DFT results

Task: estimate the r²SCAN result for a Ga atom (bonded to 4 O; 2.94 Å from the defect) at interstitial H (charge -1; as a hydroxyl; nearest metals In at 2.5 Å, In at 2.7 Å, Ga at 2.9 Å, In at 3.0 Å and Ga at 3.0 Å) in underdense amorphous InGaZnO4 of density 5.53 g/cm³ (remark: not checked against measurements; a learned potential made the glass; it may ionize in a larger cell; metals trap two of the electrons, and in HSE06 such forms are almost never as stable as charge +1; without the cell's charged background, about 0.2 eV higher per unit of positive charge; with the core hole its sign may differ).
Answer: initial-state Ga 1s binding energy relative to the average for gallium in the defect-free film 0.25 eV and initial-state Ga 1s core-level shift (CLS) from the same atom's binding energy in the pristine structure 0.12 eV

Q: What does r²SCAN give for a Ga atom (bonded to 5 O; 3.48 Å from the defect) at an O vacancy holding one H (charge +1; as H on metal; the missing O was bonded to 3 Ga; nearest metals Ga at 1.7 Å, Ga at 1.9 Å, Ga at 2.5 Å, Ga at 3.1 Å and Ga at 3.5 Å) in amorphous Ga2O3 (remark: not checked against measurements; a learned potential made the glass; without the cell's charged background, about 0.2 eV higher per unit of positive charge; with the core hole its sign may differ)?
A: The initial-state Ga 1s binding energy relative to the average for gallium in the defect-free film is -0.20 eV and the initial-state Ga 1s core-level shift (CLS) from the same atom's binding energy in the pristine structure is -0.03 eV.